DFT results

When Sr3Pt7Ag2 (space group R-3m) is calculated with DFT-r2SCAN, the energy of formation is -0.72 eV/atom. We ran DFT-HSE06 on HfTaN2 (space group Pbcm) and found that its calculated band gap is 0.00 eV. When double perovskite Sr2MgUO6 is calculated with r2SCAN shifted to the HSE06 gap + spin-orbit coupling, the refractive index at long wavelengths is 1.94, the electronic permittivity is 3.75, the refractive index at 589 nm is 1.97, the birefringence at long wavelengths is 0.013, the birefringence at 589 nm is 0.014 and the Abbe number is 34. When Ba4(HF2)(PF6)3F4 (space group P-1) is calculated with DFT-r2SCAN, the electron density of states mass is 0.63 m_e, the effective density of conduction states at 300 K is 1.3e+19 per cm³, the distance to the next conduction band is 0.88 eV, the hole mass is 4.2 m_e, the hole density of states mass is 12 m_e and the effective density of valence states at 300 K is 9.8e+20 per cm³. When Mn3PdPt4 (space group Cmmm) is calculated with DFT-r2SCAN, the net moment is 0.53 μB/atom. When Sr4Zn2In (space group R-3m) is calculated with DFT-r2SCAN, the absorption of a small sphere in water (400 to 700 nm) is 40 μm²/μm³ and the absorption of a small sphere in water (700 to 1350 nm) is 5.8 μm²/μm³. When TlAg2OsCl8 (space group P-1) is calculated with r2SCAN+rVV10, the energy above hull is 49 meV/atom, the cohesive energy is 3.07 eV/atom, the density is 5.11 g/cm³ and the formation energy with spin-orbit coupling is -0.741 eV/atom. When Na2CuP (space group Cmcm) is calculated with DFT-HSE06, the calculated band gap is 1.32 eV.